Calculated properties

crystal  symmetry  case  theory  remark  result
tetragonal O4SiZr  I41/amd, #141  defect pair of N replacing O and F replacing O, charge -1, spin 1/2, about Cs symmetry, nucleus: O with 1 Si at 1.61 Å and 2 Zr at 2.15 to 2.18 Å, 2.15 Å from the atom with the most spin  DD-PBE0 on HSE06 geometries  this charge is never the stable one  Fermi contact hyperfine coupling a_iso of ¹⁷O 6.46 MHz; anisotropic part b of the ¹⁷O hyperfine interaction (A∥ = a_iso + 2b) -2.34 MHz; N↑ − N↓ in the atom's Voronoi cell 0.045 electrons
beta-Ga2O3  C2/m  Ge on Ga's site next to Zn on Ga's site, charge +1, spin 1/2, on the Ga site with 4 O at a mean 1.84 Å and the Ga site with 4 O at a mean 1.84 Å, about C1 symmetry, nucleus: O with 3 Ga at 1.87 to 2.02 Å, 2.41 Å from the atom with the most spin  DD-PBE0 on HSE06 geometries  -  Fermi contact hyperfine coupling a_iso of ¹⁷O -51.2 MHz; anisotropic part b of the ¹⁷O hyperfine interaction (A∥ = a_iso + 2b) -37.2 MHz; nuclear quadrupole coupling constant of ¹⁷O 1.55 MHz; N↑ − N↓ in the atom's Voronoi cell 0.218 electrons
alpha-Al2O3  R-3c, #167  Ir replacing Al, charge +2, spin 1, about C1 symmetry, nucleus: O with 1 Ir at 1.87 Å and 3 Al at 1.92 to 2.12 Å, 1.87 Å from the atom with the most spin  PBEsol on HSE06 geometries  -  Fermi contact hyperfine coupling a_iso of ¹⁷O -4.59 MHz; anisotropic part b of the ¹⁷O hyperfine interaction (A∥ = a_iso + 2b) 10.5 MHz; nuclear quadrupole coupling constant of ¹⁷O -3.37 MHz; N↑ − N↓ in the atom's Voronoi cell 0.259 electrons
tetragonal HfO4Si  I41/amd, #141  defect pair of Y replacing Hf and P replacing Si, charge +1, spin 1/2, about Cs symmetry, nucleus: O with 1 Si at 1.60 Å and 2 Hf at 2.13 to 2.29 Å, 2.67 Å from the atom with the most spin, mean of 2 alike  HSE06  -  Fermi contact hyperfine coupling a_iso of ¹⁷O -3.06 MHz; anisotropic part b of the ¹⁷O hyperfine interaction (A∥ = a_iso + 2b) -9.90 MHz; N↑ − N↓ in the atom's Voronoi cell 0.055 electrons; l = 0 projected spin population in the atom's PAW sphere 0.001 electrons; l = 1 component of the spin population in the atom's PAW sphere 0.050 electrons